| crystal | space group | functional | calculated energy gap [eV] |
|---|---|---|---|
| ordered KO3Br0.5Cl0.5 | #8 | r2SCAN | 4.2 |
| BaSrHf2O6 | P4/mmm | PBE | 3.7 |